| Crystal | Symmetry | System | Theory | Result |
|---|---|---|---|---|
| MoTlOCl4 | C2 | - | DFT-HSE06 | magnetic moment per atom 0.14 Bohr magnetons per atom |
| TiGeO₄ | I-4m2 | -3.6% biaxial strain in the (110) plane | SevenNet-l3i5 (machine-learned potential) | strain energy 22.00 meV atom⁻¹; mean in-plane stress (negative in compression) -8.791 GPa |
| SnPdAg₂ | P4/mmm | - | mBEEF | D(E) averaged from about 0.4 eV below to about 0.4 eV above EF 0.366 states/eV per atom |
| Pd₃Eu₂ | Immm | - | DFT-HSE06 | calculated band gap 0.00 eV |